DFT results

## BeSiSb2 [I-42d, tetragonal]
HSE06 results
hole effective mass (harmonic mean over directions): 0.179 mₑ

## Rb3Tl2InO6 [C2/m]
r²SCAN+D3(BJ)-ATM results
remark: doubtful
hole effective mass (harmonic mean over directions): 1.648 mₑ

## CuAgZnSiSTe3 [P1, triclinic]
rMS-RPBEl results
hole effective mass (harmonic mean over directions): 0.216 mₑ
mixing enthalpy with respect to Cm Cu2ZnSiSTe3 and Cm Ag2ZnSiSTe3: 4.954 meV per atom

## iridium bismuth telluride (IrBiTe) [Pca21, orthorhombic]
PBEsol results
remark: doubtful
hole effective mass (harmonic mean over directions): 0.245 mₑ

## cadmium mercury zinc sulfide (CdHgZn2S4) [R3m, rhombohedral]
LDA results
hole effective mass (harmonic mean over directions): 0.251 mₑ

## indium gallium nitride (In2Ga3N5) [I-4m2, tetragonal]
r2SCAN results
hole effective mass (harmonic mean over directions): 0.240 mₑ

## SrGe5Te6 [C2/m, monoclinic]
r2SCAN results
remark: doubtful
hole effective mass (harmonic mean over directions): 0.103 mₑ

## Pb3Sn2SeTe4 [I4mm, tetragonal]
MS-B86bl results
hole effective mass (harmonic mean over directions): 0.183 mₑ

## cadmium mercury zinc telluride (CdHgZnTe3) [Imm2, orthorhombic]
PBEsol results
remark: doubtful: the gap is so narrow that the bands may be inverted
hole effective mass (harmonic mean over directions): 0.059 mₑ

## zinc nickel vanadium oxide (ZnNi2V2O8) [Cmce, orthorhombic]
r2SCAN results
hole effective mass (harmonic mean over directions): 1.824 mₑ
maximum zone-centre phonon frequency ω_max of the modelled cell: 887.5 cm^-1
maximum local spin moment: 1.645 μB
mixing enthalpy with respect to Cmce Zn3V2O8 and Cmce Ni3V2O8: 1.133 meV per atom

## Mg2CdZnTe3Se [Pmm2]
r2SCAN results
hole effective mass (harmonic mean over directions): 0.593 mₑ
maximum zone-centre phonon frequency ω_max of the modelled cell: 280.6 cm^-1
mixing enthalpy with respect to Pmm2 Mg2CdZnTe4 and Pmm2 Mg2CdZnSe4: 17.68 meV per atom

## BaTiAsPS8 [P3, trigonal]
optB88-vdW results
hole effective mass (harmonic mean over directions): 1.022 mₑ

## TaS2H [R3m, rhombohedral]
SCAN results
hole effective mass (harmonic mean over directions): 0.793 mₑ

## calcium zinc gallium nitride (CaZn2Ga2N4) [Cm, monoclinic]
r2SCAN results
hole effective mass (harmonic mean over directions): 0.506 mₑ

## magnesium cadmium telluride (MgCd4Te5) [R3m, rhombohedral]
LDA results
hole effective mass (harmonic mean over directions): 0.182 mₑ

## magnesium cadmium mercury sulfide (Mg3CdHg2S6) [C2/m, monoclinic]
HLE17 results
remark: doubtful
hole effective mass (harmonic mean over directions): 1.245 mₑ